Compound, Symmetry, Case, Method, Remark, Result
Hf2Nb3MoC4, P3m1, -, PET-OMat-S (machine-learned potential), -, lowest ω_opt(Γ) (< 0 if imaginary) -51.00 cm-1
Mg6TiS8, Fm-3m, -, PBEsol, -, lowest ω_opt(Γ) (< 0 if imaginary) 77.35 cm-1
LiHg2TlTe4, I-42m, -, r²SCAN, -, lowest ω_opt(Γ) (< 0 if imaginary) 24.05 cm-1
Ru3Sn4, R-3m, -, PBEsol, -, lowest ω_opt(Γ) (< 0 if imaginary) 86.50 cm-1
Rb2Pt3S4, Fmmm, -, PBEsol, -, lowest ω_opt(Γ) (< 0 if imaginary) 49.37 cm-1; average ε_∞ 6.436; zero-frequency electronic refractive index (directional average) 2.537
Ta5W4Ni, P4/mmm, -, PET-OMat-S (machine-learned potential), -, lowest ω_opt(Γ) (< 0 if imaginary) 38.71 cm-1
Ba2FePbO6, Fm-3m, -, CHGNet 0.3.0 (machine-learned potential), not the ground state, lowest ω_opt(Γ) (< 0 if imaginary) -73.98 cm-1
C10H8, P21/c, -, rVV10, -, lowest ω_opt(Γ) (< 0 if imaginary) 59.42 cm-1
VNb2Si2C5, P3m1, -, PET-OMat-S (machine-learned potential), -, lowest ω_opt(Γ) (< 0 if imaginary) 31.90 cm-1
Mg3HgZn3O7, R3m, -, SevenNet-0 (machine-learned potential), -, lowest ω_opt(Γ) (< 0 if imaginary) 20.71 cm-1
Ba2SrTlO, P4/mmm, -, PBEsol, -, lowest ω_opt(Γ) (< 0 if imaginary) 46.92 cm-1
In2HfC, P63/mmc, -, PBEsol, -, lowest ω_opt(Γ) (< 0 if imaginary) 34.37 cm-1
BaPbScTiO6, F-43m, -, SevenNet-l3i5 (machine-learned potential), -, lowest ω_opt(Γ) (< 0 if imaginary) -130.7 cm-1
Sr2LaRuO6, P4/mmm, -, SevenNet-0 (machine-learned potential), -, lowest ω_opt(Γ) (< 0 if imaginary) -227.0 cm-1
C8H7NO2, P21, -, r2SCAN+D3(BJ), -, lowest ω_opt(Γ) (< 0 if imaginary) 39.97 cm-1
Co5GaAl4, P4/mmm, -, PET-OMat-S (machine-learned potential), -, lowest ω_opt(Γ) (< 0 if imaginary) 97.46 cm-1
LaMgPS, R-3m, -, r²SCAN, -, lowest ω_opt(Γ) (< 0 if imaginary) 69.93 cm-1
In4SnSb2Se, I-42m, -, MACE-MPA-0 (machine-learned potential), -, lowest ω_opt(Γ) (< 0 if imaginary) 42.08 cm-1
Ge3Si4C3, R3m, -, PET-MAD-S 1.6 (machine-learned potential), -, lowest ω_opt(Γ) (< 0 if imaginary) 40.28 cm-1
Y4SeO2, R-3m, -, PBEsol, -, lowest ω_opt(Γ) (< 0 if imaginary) 67.99 cm-1
LiTaPtZn, F-43m, -, LDA, -, lowest ω_opt(Γ) (< 0 if imaginary) 165.7 cm-1
ZrP, P63/mmc, -, PET-OMat-S (machine-learned potential), -, lowest ω_opt(Γ) (< 0 if imaginary) 150.2 cm-1
ThOI2, R3m, -, SevenNet-l3i5+D3(BJ) (machine-learned potential), -, lowest ω_opt(Γ) (< 0 if imaginary) 61.13 cm-1
Cu2NiSn, P4/mmm, -1.5% uniaxial deformation along [110], PBEsol, -, lowest ω_opt(Γ) (< 0 if imaginary) 121.7 cm-1
Ti3VC3, Cmcm, -, PBEsol, -, lowest ω_opt(Γ) (< 0 if imaginary) 186.5 cm-1
Co8Mn3FeGa4, Pm-3m, -, SevenNet-0 (machine-learned potential), -, lowest ω_opt(Γ) (< 0 if imaginary) 71.00 cm-1
Al4NP2Sb, Amm2, -, PET-OMat-S (machine-learned potential), -, lowest ω_opt(Γ) (< 0 if imaginary) 51.70 cm-1
SrZnO2, R-3m, -, rigid-ion Morse (force field), doubtful: it relaxed to a cell whose proportions differ from the given one's by over 8%, lowest ω_opt(Γ) (< 0 if imaginary) -81.84 cm-1
RbTaI6, R-3m, -, PET-MAD-S 1.6 (machine-learned potential), doubtful: it relaxed to a cell whose proportions differ from the given one's by over 8%, lowest ω_opt(Γ) (< 0 if imaginary) -26.81 cm-1
Ge7Si6C, R3m, -, MACE-MPA-0 (machine-learned potential), -, lowest ω_opt(Γ) (< 0 if imaginary) 41.23 cm-1
PdAgGa2, P4/mmm, -, HSE06, -, lowest ω_opt(Γ) (< 0 if imaginary) 62.28 cm-1
CoPt3Al12, P4/mmm, -, EAM (force field), -, lowest ω_opt(Γ) (< 0 if imaginary) 53.99 cm-1